Computed values

| compound | symmetry | system | functional | remark | energy of substitution [eV] |
|---|---|---|---|---|---|
| wurtzite AlP | P63mc | S substituting for P, 1 in 18 | DFT-PBEsol | - | 0.32 |
| Al5GaP4Sb2 | P1, #1 | Ge atom occupying a Sb lattice site (next to 4 Al), 1/4 substitution | DFT-PBEsol | doubtful | 0.28 |
| antiperovskite PbCa3O | - | Cd atom occupying a Pb lattice site, 1/8 substitution | BLYP | doubtful: it includes the strain energy of another functional's geometry | 1.18 |
| orthorhombic PdS2 | Pbca, #61 | Cl atom occupying a S lattice site, 1/16 substitution | rVV10 | - | 0.43 |
| La3Si2 | P4/mbm, #127 | Bi atom occupying a Si lattice site, 1/12 substitution | PET-OMat-S (machine-learned potential) | - | -0.12 |
| Ga2Sr | P6/mmm, #191 | Ca atom occupying a Sr lattice site, 1/8 substitution | DFT-PBEsol | - | 0.11 |
| In3AlO6 | R3 | Cd substituting for In (site 1 of 3), 1 in 12 | DFT-PBEsol | - | 2.95 |
| ZrHfCN | P4/mmm, #123 | Bi atom occupying a Hf lattice site, 1/8 substitution | DFT-PBE | - | 6.92 |
| Ge2SiC | P3m1, #156 | Sb atom occupying a Ge lattice site (next to 1 C), 1/18 substitution | MACE-MPA-0 (machine-learned potential) | - | 0.74 |
| Ta5Zr2C7 | C2/m, #12 | P atom occupying a C lattice site (site 3 of 4), 1/21 substitution | r²SCAN+D3(BJ) | doubtful: it includes the strain energy of another functional's geometry | 1.53 |
| Ga4In2P3Sb3 | Pmm2, #25 | Sn atom occupying an In lattice site, 1/4 substitution | r²SCAN+SOC | doubtful: it includes the strain energy of another functional's geometry | 1.08 |
| Zr3CN2 | I4/mmm, #139 | B atom occupying a N lattice site, 1/10 substitution | WC | doubtful: it includes the strain energy of another functional's geometry | 3.07 |